Calculated properties

Crystal  System  Functional  Remark  Result
reaction Al(Me-amd)* → Al* + Me-amd* on Ru(0001)  Me-amd: N,N'-dimethylacetamidinate  optB88-vdW//rev-vdW-DF2  the same calculation in rev-vdW-DF2 missed its lab check  intrinsic activation energy of the surface step, from the adsorbed reactant 0.61 eV
SiHF3* → SiHF2* + F* on Mo(110)  -  rev-vdW-DF2  this method missed its lab check; the path may rise further; it probably has a faster way to split; only an estimate, as no saddle converged  intrinsic activation energy of the surface step, from the adsorbed reactant 0.09 eV; apparent activation energy relative to the gas-phase reactant -0.13 eV